{"formula": "VTi3Hf2N6", "sg": "Cm", "xc": "r2SCAN meta-GGA", "E_f [eV per atom]": -1.8}